Sc2NbSiO7 [Cm, no. 8] was studied in HSE06, where its formation energy equals -3.11 eV per atom. Within TM, Li2ZrF6 [P-31m] is found to have a formation energy of -3.51 eV per atom. Within SCAN, W2Se3Te [Imm2] (remark: doubtful: it includes the strain energy of another functional's geometry) is found to have a formation energy of -0.38 eV per atom. Within BLYP, Y2SnSe4 [C2/m] is found to have a formation energy of -1.52 eV per atom. MnCo7 [P4/mmm] was studied in r2SCAN (remark: doubtful), where its formation energy equals 0.04 eV per atom. Within rVV10, GeGaSbSe [P3m1, no. 156] is found to have a formation energy of -0.22 eV per atom. Within OFR2, VMoGe4 [Cmmm, no. 65] is found to have a formation energy of -0.11 eV per atom. Sc2CS [I-42d, no. 122] was studied in OFR2, where its formation energy equals -1.13 eV per atom. Ni5AsTe2 [I4/mmm] was studied in HSE06 (remark: doubtful: it includes the strain energy of another functional's geometry), where its formation energy equals -0.24 eV per atom. MnAuNi [I4mm, no. 107] was studied in PBEsol (remark: not the ground state), where its formation energy equals 0.02 eV per atom. Within r2SCAN, LiSr2AgP2 [P-6m2] is found to have a formation energy of -1.02 eV per atom. TiNbRu6 [P4/mmm, no. 123] was studied in PBEsol, where its formation energy equals -0.15 eV per atom. AuMg3Zn2 [Amm2, no. 38] was studied in r2SCAN+D4 (remark: doubtful: it includes the strain energy of another functional's geometry), where its formation energy equals -0.24 eV per atom. Zr6Ga2FeN3 [C2/m, no. 12] was studied in optB86b-vdW (remark: doubtful: it includes the strain energy of another functional's geometry), where its formation energy equals -1.12 eV per atom. CsNaHgO2 [I4mm, no. 107] was studied in HSE06, where its formation energy equals -0.88 eV per atom. AgZnSn [F-43m, no. 216] was studied in TPSS, where its formation energy equals 0.09 eV per atom.